Simulation summary

Interstitial Ag diffusion in zinc blende GeSi (an ordered alloy, path: the lowest for long-range travel, charge +1) was studied in r²SCAN (remark: not checked against measurements), where its diffusion barrier equals 0.39 eV, its ΔVm (> 0 if the migration barrier rises under compression) equals 3.4 Å^3, its slope of migration energy vs. tensile biaxial strain in the (001) plane equals -23 meV/%, its lowest (signed) strain coefficient of the migration energy among orientations, under uniaxial tension along [110] equals -28 meV/% and its max. dE_m/dε over orientations (uniaxial stress ∥ [110], tensile ε > 0) equals 6 meV/%. An O atom (bonded to 2 In and 1 Ga; to 2 In and 2 Ga without the defect; 2.52 Å from the defect) at interstitial H (charge -1; as a hydroxyl; nearest metals Ga at 2.3 Å, In at 2.6 Å, Ga at 2.7 Å, In at 3.0 Å and Ga at 3.5 Å) in amorphous ternary oxide containing indium and gallium in a mole ratio of 2 to 1 was studied in r²SCAN (remark: not checked against measurements; a learned potential made the glass; it may ionize in a larger cell; metals trap two of the electrons, and in HSE06 such forms are almost never as stable as charge +1; includes a lasting rearrangement of the glass; without the cell's charged background, about 0.2 eV higher per unit of positive charge; with the core hole its sign may differ), where its initial-state O 1s binding energy relative to the average for oxygen in the defect-free film equals -0.17 eV and its O 1s binding energy shift in the initial-state approximation, relative to the same atom without the defect equals -0.23 eV. Within RPBE, O at the Σ19 (331)[1-10] symmetric tilt grain boundary in fcc Cu (one solute atom per 1.11 nm²) (remark: the same calculation in r2SCAN missed its lab check) is found to have a segregation energy from interstitial solution in bulk copper to the energetically most favourable site (negative if bound) of -0.89 eV. Within HSE06 on r2SCAN+rVV10 geometries, a substrate-free HfO2 film with a thickness of 8 cation layers, cut parallel to the (101) plane of the polar Pca21 crystal (c as the polar axis, biaxial strain of +3%, no adsorbates) (remark: not checked against measurements; it may have no barrier to the lower form; only metastable) is found to have a vacuum level difference between the polar faces (positive minus negative) of -1.54 eV. the third transition state in the aqueous cleavage of the Ti-O bond of Ti(OH)3-OTi(OH)3 (a cluster model of TiO2) by two HF (3 further explicit waters, etchant at 1 mol/L, its parts already together, a path on which the metal first binds the new group; at this point: Ti-F forms and 2 H transfers) was studied in ωB97M-V/SMD//B3LYP-D4, where its WBI(Ti–O_leaving) equals 1.02, its IAO charge on the central Ti atom equals 1.56 e, its q_IAO(leaving O) equals -0.75 e and its Wiberg bond index of the forming Ti–F bond equals 0.06. A Si substitutional on Al in copper dialuminide (CuAl2) (I4/mcm, #140) was studied in r²SCAN (remark: not checked against measurements), where its ΔEf relative to the most stable Si site (Cu-rich limit set by E_f = 0 for a native defect) equals 0.00 eV, its ΔEf relative to the most stable Si site (Al-rich limit set by E_f = 0 for a native defect) equals 0.41 eV and its formation energy above that of the most favorable Si site, for chemical potentials at the middle of their allowed range equals 0.00 eV. [VF4(H2O)2]⁻ in aqueous solution (oct., spin mult. 3) was studied in ωB97M-V/SMD//B3LYP-D4 with no outer waters, where its V-F bond order (Wiberg) equals 0.51 and its WBI(V–OH₂) equals 0.22. the gas-phase dissociation Mo(acac)2 → Mo(acac) + acac (acac: acetylacetonato) was studied in B2GP-PLYP-D3(BJ)//ωB97X-D3(BJ) (remark: not checked against measurements; a ground state's spin is unsure), where its bond dissociation energy D_0 equals 5.76 eV.